According to r²SCAN+rVV10, a short-circuited stack of SrO-terminated SrRuO<sub>3</sub>(001) bottom electrode, tetragonal P4mm PbTiO<sub>3</sub> (001) film and Al(001) top electrode (slab of 17 cation planes, TiO<sub>2</sub>-terminated, cubic perovskite SrRuO<sub>3</sub> and fcc Al strained to fit the film, sharp single-domain model, P directed toward the bottom interface, planes indexed from the top) (remark: not checked against measurements; an electrode reconstructed) has a layer-projected DOS at the Fermi energy, cation layer 1 of 0.42 per eV per cation, a layer-projected DOS at the Fermi energy, cation layer 2 of 0.0078 per eV per cation, a layer-projected DOS at the Fermi energy, cation layer 3 of 0.38 per eV per cation, a layer-projected DOS at the Fermi energy, cation layer 4 of 0.0032 per eV per cation, a layer-projected DOS at the Fermi energy, cation layer 5 of 0.27 per eV per cation and a layer-projected DOS at the Fermi energy, cation layer 6 of 0.0025 per eV per cation. At the r²SCAN+rVV10 level, a shorted MIM capacitor with a wurtzite Al<sub>0.67</sub>Sc<sub>0.33</sub>N(0001) dielectric and Pt(111) electrodes (8 cation planes thick, ordered alloy with zigzag chains of the rarer cation, fcc Pt strained to fit the film, abrupt single-domain model, with W in place of the metal of the electrode's first plane at its top interface, polarized toward the top interface, planes counted from the interface that the polarization points away from) (remark: not checked against measurements; an electrode reconstructed) shows a layer-projected DOS at the Fermi energy, cation layer 1 of 0.019 per eV per cation, a layer-projected DOS at the Fermi energy, cation layer 2 of 0.0027 per eV per cation, a layer-projected DOS at the Fermi energy, cation layer 3 of 0.00030 per eV per cation, a layer-projected DOS at the Fermi energy, cation layer 4 of 7.6e-05 per eV per cation, a layer-projected DOS at the Fermi energy, cation layer 5 of 0.00016 per eV per cation and a layer-projected DOS at the Fermi energy, cation layer 6 of 0.00076 per eV per cation. According to r²SCAN+rVV10, a shorted capacitor of wurtzite AlN (0001) between TaC(110) electrodes (8 cation planes thick, rock-salt TaC strained to fit the film, abrupt single-domain model, planes counted from the interface that the polarization points away from) (remark: not checked against measurements; an electrode reconstructed) has a layer-projected DOS at the Fermi energy, cation layer 1 of 0.0042 per eV per cation, a layer-projected DOS at the Fermi energy, cation layer 2 of 0.00044 per eV per cation, a layer-projected DOS at the Fermi energy, cation layer 3 of 4.5e-05 per eV per cation, a layer-projected DOS at the Fermi energy, cation layer 4 of 8.1e-06 per eV per cation, a layer-projected DOS at the Fermi energy, cation layer 5 of 4.6e-05 per eV per cation and a layer-projected DOS at the Fermi energy, cation layer 6 of 0.00029 per eV per cation. At the r²SCAN+rVV10 level, a shorted capacitor of wurtzite AlN (0001) between RuAl(110) electrodes (8 cation planes thick, CsCl-type RuAl strained to fit the film, abrupt single-domain model, polarized from bottom to top, with one N moved from the film's outermost layer into the electrode at the bottom interface, one per 83 Å², neutral cell, planes counted from the interface that the polarization points away from) (remark: not checked against measurements; the electrode is strained by up to 6.2%) shows a layer-projected DOS at the Fermi energy, cation layer 1 of 0.013 per eV per cation, a layer-projected DOS at the Fermi energy, cation layer 2 of 0.00093 per eV per cation, a layer-projected DOS at the Fermi energy, cation layer 3 of 9.7e-05 per eV per cation, a layer-projected DOS at the Fermi energy, cation layer 4 of 1.7e-05 per eV per cation, a layer-projected DOS at the Fermi energy, cation layer 5 of 6.3e-05 per eV per cation and a layer-projected DOS at the Fermi energy, cation layer 6 of 0.00050 per eV per cation. At the r²SCAN+rVV10 level, a (001)-oriented ferroelectric PbZr<sub>0.5</sub>Ti<sub>0.5</sub>O<sub>3</sub> film (P4mm) sandwiched between short-circuited TiC(001) electrodes (17 cation planes thick, ending in (Zr,Ti)O2, ordered alloy, rock-salt TiC strained to fit the film, abrupt single-domain model, planes counted from the interface that the polarization points away from) (remark: not checked against measurements; the electrode is strained by up to 7.7%) shows a layer-projected DOS at the Fermi energy, cation layer 1 of 0.0059 per eV per cation, a layer-projected DOS at the Fermi energy, cation layer 2 of 0.00010 per eV per cation, a layer-projected DOS at the Fermi energy, cation layer 3 of 7.8e-05 per eV per cation, a layer-projected DOS at the Fermi energy, cation layer 4 of 3.7e-06 per eV per cation, a layer-projected DOS at the Fermi energy, cation layer 5 of 1.9e-06 per eV per cation and a layer-projected DOS at the Fermi energy, cation layer 6 of 1e-07 per eV per cation. At the r²SCAN+rVV10 level, an MFM capacitor at 0 V (ferroelectric: Pca21 HfO<sub>2</sub> (001), both electrodes: Co-terminated CoSi<sub>2</sub> (001)) (8 cation planes thick, fluorite-type CoSi2 strained to fit the film, abrupt single-domain model, polarization counted from cubic fluorite, polarized from bottom to top, with one O moved from the film's outermost layer into the electrode at the top interface, one per 52 Å², neutral cell, planes counted from the interface that the polarization points away from) (remark: not checked against measurements; the electrode is strained by up to 5.6%) shows a layer-projected DOS at the Fermi energy, cation layer 1 of 0.055 per eV per cation, a layer-projected DOS at the Fermi energy, cation layer 2 of 0.0039 per eV per cation, a layer-projected DOS at the Fermi energy, cation layer 3 of 0.00033 per eV per cation, a layer-projected DOS at the Fermi energy, cation layer 4 of 2.7e-05 per eV per cation, a layer-projected DOS at the Fermi energy, cation layer 5 of 5.8e-05 per eV per cation and a layer-projected DOS at the Fermi energy, cation layer 6 of 0.00072 per eV per cation. At the r²SCAN+rVV10 level, a Pca2_1 Hf<sub>0.5</sub>Zr<sub>0.5</sub>O<sub>2</sub>(111) ferroelectric capacitor with Rh(111) electrodes under short-circuit boundary conditions (6 cation planes thick, ordered alloy, fcc Rh strained to fit the film, abrupt single-domain model, polarization counted from cubic fluorite, with 1/2 N added for each outermost cation at its top interface, polarized toward the top interface, planes counted from the interface that the polarization points away from) (remark: not checked against measurements) shows a layer-projected DOS at the Fermi energy, cation layer 1 of 0.053 per eV per cation, a layer-projected DOS at the Fermi energy, cation layer 2 of 0.0030 per eV per cation, a layer-projected DOS at the Fermi energy, cation layer 3 of 0.00014 per eV per cation, a layer-projected DOS at the Fermi energy, cation layer 4 of 0.00013 per eV per cation, a layer-projected DOS at the Fermi energy, cation layer 5 of 0.0025 per eV per cation and a layer-projected DOS at the Fermi energy, cation layer 6 of 0.042 per eV per cation. At the r²SCAN+rVV10 level, a shorted thin-film capacitor of wurtzite-structured Al<sub>0.86</sub>B<sub>0.14</sub>N(0001) with N-terminated TaN(111) as top and bottom electrodes (8 cation planes, ordered alloy with zigzag chains of the minority cation, rock-salt TaN strained to the film, single domain, planes counted from the interface the polarization points away from) (remark: not checked against measurements; an electrode reconstructed; an interface reacted) shows a layer-projected DOS at the Fermi energy, cation layer 1 of 0.00037 per eV per cation, a layer-projected DOS at the Fermi energy, cation layer 2 of 3.9e-05 per eV per cation, a layer-projected DOS at the Fermi energy, cation layer 3 of 4.8e-06 per eV per cation, a layer-projected DOS at the Fermi energy, cation layer 4 of 3.1e-06 per eV per cation, a layer-projected DOS at the Fermi energy, cation layer 5 of 1.8e-05 per eV per cation and a layer-projected DOS at the Fermi energy, cation layer 6 of 0.00013 per eV per cation. At the r²SCAN+rVV10 level, a shorted capacitor of tetragonal (P42/nmc) HfO2 (100) between O-ended IrO2(100) electrodes (8 cation planes thick, clamped to the polar phase's lattice, pseudocubic indices, fourfold axis in the plane along the polar phase's long axis, rutile IrO2 strained to fit the film, abrupt single-domain model, planes counted from an interface, mean of both sides) (remark: not checked against measurements; the electrode is strained by up to 5.1%; the film didn't stay uniform, so its phase and any polarization are only the starting ones; an electrode reconstructed) shows a layer-projected DOS at the Fermi energy, cation layer 1 of 0.046 per eV per cation, a layer-projected DOS at the Fermi energy, cation layer 2 of 0.0030 per eV per cation, a layer-projected DOS at the Fermi energy, cation layer 3 of 0.00027 per eV per cation and a layer-projected DOS at the Fermi energy, cation layer 4 of 2.5e-05 per eV per cation. According to r²SCAN+rVV10, a shorted capacitor of polar (Pca21) Hf0.5Zr0.5O2 (111) between Pt(111) electrodes (6 cation planes thick, ordered alloy, fcc Pt strained to fit the film, abrupt single-domain model, polarization counted from cubic fluorite, with 1/2 O added for each outermost cation at its top interface, polarized toward the top interface, planes counted from the interface that the polarization points away from) (remark: not checked against measurements; an electrode reconstructed; the film became distorted at an interface) has a layer-projected DOS at the Fermi energy, cation layer 1 of 0.026 per eV per cation, a layer-projected DOS at the Fermi energy, cation layer 2 of 0.0017 per eV per cation, a layer-projected DOS at the Fermi energy, cation layer 3 of 9.1e-05 per eV per cation, a layer-projected DOS at the Fermi energy, cation layer 4 of 0.00013 per eV per cation, a layer-projected DOS at the Fermi energy, cation layer 5 of 0.0022 per eV per cation and a layer-projected DOS at the Fermi energy, cation layer 6 of 0.025 per eV per cation. According to r²SCAN+rVV10, a Pca2_1 Hf<sub>0.5</sub>Zr<sub>0.5</sub>O<sub>2</sub>(111) ferroelectric capacitor with Ir(111) electrodes under short-circuit boundary conditions (6 cation planes thick, ordered alloy, fcc Ir strained to fit the film, abrupt single-domain model, polarization counted from cubic fluorite, polarized from bottom to top, with one O vacancy just under cation plane 2 from the bottom (by its place in the cubic fluorite), on a site that is threefold in the bulk, one per 45 Å², neutral cell, planes counted from the interface that the polarization points away from) (remark: not checked against measurements; the defect may be spread over several sites) has a layer-projected DOS at the Fermi energy, cation layer 1 of 0.069 per eV per cation, a layer-projected DOS at the Fermi energy, cation layer 2 of 0.0031 per eV per cation, a layer-projected DOS at the Fermi energy, cation layer 3 of 0.00013 per eV per cation, a layer-projected DOS at the Fermi energy, cation layer 4 of 0.00019 per eV per cation, a layer-projected DOS at the Fermi energy, cation layer 5 of 0.0034 per eV per cation and a layer-projected DOS at the Fermi energy, cation layer 6 of 0.064 per eV per cation. According to r²SCAN+rVV10, a shorted capacitor of polar (Pca21) ZrO2 (001) between Mo(110) electrodes (8 cation planes thick, bcc Mo strained to fit the film, abrupt single-domain model, polarization counted from cubic fluorite, with 1/2 F added for each outermost cation at its top interface, polarized away from the top interface, planes counted from the interface that the polarization points away from) (remark: not checked against measurements) has a layer-projected DOS at the Fermi energy, cation layer 1 of 0.053 per eV per cation, a layer-projected DOS at the Fermi energy, cation layer 2 of 0.0027 per eV per cation, a layer-projected DOS at the Fermi energy, cation layer 3 of 0.00015 per eV per cation, a layer-projected DOS at the Fermi energy, cation layer 4 of 1.7e-05 per eV per cation, a layer-projected DOS at the Fermi energy, cation layer 5 of 4.6e-05 per eV per cation and a layer-projected DOS at the Fermi energy, cation layer 6 of 0.00063 per eV per cation. According to r²SCAN+rVV10, a zero-bias MIM junction of FE Hf<sub>0.5</sub>Zr<sub>0.5</sub>O<sub>2</sub>(111) (Pca2_1) with Ru(0001) on both sides (6 cation planes thick, ordered alloy, hcp Ru strained to fit the film, abrupt single-domain model, polarization counted from cubic fluorite, polarized from bottom to top, with one added O atom just under cation plane 3 from the bottom (by its place in the cubic fluorite), one per 45 Å², neutral cell, planes counted from the interface that the polarization points away from) (remark: not checked against measurements; the defect may be spread over several sites) has a layer-projected DOS at the Fermi energy, cation layer 1 of 0.031 per eV per cation, a layer-projected DOS at the Fermi energy, cation layer 2 of 0.0012 per eV per cation, a layer-projected DOS at the Fermi energy, cation layer 3 of 5.8e-05 per eV per cation, a layer-projected DOS at the Fermi energy, cation layer 4 of 0.00029 per eV per cation, a layer-projected DOS at the Fermi energy, cation layer 5 of 0.0055 per eV per cation and a layer-projected DOS at the Fermi energy, cation layer 6 of 0.11 per eV per cation. According to r²SCAN+rVV10, a shorted MIM capacitor with a wurtzite Al<sub>0.67</sub>Sc<sub>0.33</sub>N(0001) dielectric and Mo(110) electrodes (8 cation planes thick, ordered alloy with zigzag chains of the rarer cation, bcc Mo strained to fit the film, abrupt single-domain model, with Ta in place of the metal of the electrode's first plane at its top interface, polarized away from the top interface, planes counted from the interface that the polarization points away from) (remark: not checked against measurements) has a layer-projected DOS at the Fermi energy, cation layer 1 of 0.063 per eV per cation, a layer-projected DOS at the Fermi energy, cation layer 2 of 0.0063 per eV per cation, a layer-projected DOS at the Fermi energy, cation layer 3 of 0.00093 per eV per cation, a layer-projected DOS at the Fermi energy, cation layer 4 of 0.00014 per eV per cation, a layer-projected DOS at the Fermi energy, cation layer 5 of 0.00031 per eV per cation and a layer-projected DOS at the Fermi energy, cation layer 6 of 0.0013 per eV per cation. According to r²SCAN+rVV10, a shorted thin-film capacitor of wurtzite-structured Al<sub>0.67</sub>Sc<sub>0.33</sub>N(0001) with Ti-terminated TiN(111) as top and bottom electrodes (8 cation planes thick, ordered alloy with zigzag chains of the rarer cation, rock-salt TiN strained to fit the film, abrupt single-domain model, with Mo in place of the metal of the electrode's first plane at its top interface, polarized toward the top interface, planes counted from the interface that the polarization points away from) (remark: not checked against measurements; the electrode is strained by up to 5.6%) has a layer-projected DOS at the Fermi energy, cation layer 1 of 0.084 per eV per cation, a layer-projected DOS at the Fermi energy, cation layer 2 of 0.0098 per eV per cation, a layer-projected DOS at the Fermi energy, cation layer 3 of 0.0013 per eV per cation, a layer-projected DOS at the Fermi energy, cation layer 4 of 0.00015 per eV per cation, a layer-projected DOS at the Fermi energy, cation layer 5 of 0.00027 per eV per cation and a layer-projected DOS at the Fermi energy, cation layer 6 of 0.00094 per eV per cation. According to r²SCAN+rVV10, a shorted capacitor of polar (Pca21) Hf0.5Zr0.5O2 (001) between Ag(110) electrodes (8 cation planes thick, ordered alloy, fcc Ag strained to fit the film, abrupt single-domain model, polarization counted from cubic fluorite, planes counted from the interface that the polarization points away from) (remark: not checked against measurements; the electrode is strained by up to 6.8%; an electrode reconstructed) has a layer-projected DOS at the Fermi energy, cation layer 1 of 0.0026 per eV per cation, a layer-projected DOS at the Fermi energy, cation layer 2 of 0.00018 per eV per cation, a layer-projected DOS at the Fermi energy, cation layer 3 of 1.5e-05 per eV per cation, a layer-projected DOS at the Fermi energy, cation layer 4 of 2e-06 per eV per cation, a layer-projected DOS at the Fermi energy, cation layer 5 of 1.2e-05 per eV per cation and a layer-projected DOS at the Fermi energy, cation layer 6 of 0.00017 per eV per cation.